1. Al2InP2As (Imm2, #44): PBE electron effective mass m* 0.34 m0
2. H-phase AlTi2C(11-20) surface, slab thickness = 6.1 Å: PBEsol average nearest-neighbor distance 2.193 angstrom, film thickness (nucleus to nucleus) 4.427 angstrom, closest atom–atom distance 1.978 angstrom
3. Ga3AlAs4 (Pm-3m, #221), neutral V_Ga center, 32-atom simulation cell: PBE mean outward displacement of first-shell atoms from the defect site 0.110 angstrom, maximum atomic displacement in the host lattice 0.129 angstrom
4. rock-salt PbSe(110) surface, slab thickness = 13.2 Å: HSE06 VBM depth below vacuum 5.1 eV
5. W2ZrHfO10 (P1, #1): CHGNet 0.3.0+D3(BJ) (machine-learned potential) shear modulus (VRH average) 49.90 GPa, Young's modulus (Voigt–Reuss–Hill average) 127.0 GPa, maximum zone-centre vibrational frequency of the computational cell 960.6 cm-1, E_mix (ref. ZrWO5 and HfWO5, both Cc) -0.395 meV per atom, Poisson's ratio (Voigt–Reuss–Hill average) 0.272, speed of sound (longitudinal, polycrystalline) 4.607 km s⁻¹
6. GeSi8C3 (Cm, #8), neutral Ge_C center (site 1 of 3), 36-atom simulation cell: PBE mean outward displacement of first-shell atoms from the defect site 0.373 angstrom, maximum atomic displacement in the host lattice 0.642 angstrom
7. TaSiC2 (R3m), (11-20) surface, 4.8 Å film: PBEsol surface energy per unit area 2.1 J m-2
8. Al2ScN3 (P3m1, #156), neutral V_N center (next to 1 Al and 3 Sc), vs. pure elements, 24 atoms/cell: PBEsol defect formation enthalpy ΔH_f 4.4 eV
9. Hg2ZnTe3 (Imm2): Stillinger-Weber (force field) volume 32 Å³/atom
10. Bi5GaIn4(100) surface (I-4m2, #119), slab thickness = 4.8 Å: PBE average nearest-neighbor distance 2.884 angstrom, film thickness (nucleus to nucleus) 3.235 angstrom, closest atom–atom distance 2.756 angstrom
11. CuNi(110) surface (Pm-3m, #221), slab thickness = 5.9 Å: PBEsol average nearest-neighbor distance 2.391 angstrom, film thickness (nucleus to nucleus) 3.968 angstrom, closest atom–atom distance 2.367 angstrom
12. 4H diamond (C) (P63/mmc, #194), (0001) face, H-terminated 16.5 Å slab: HSEsol VBM depth below vacuum 3.9 eV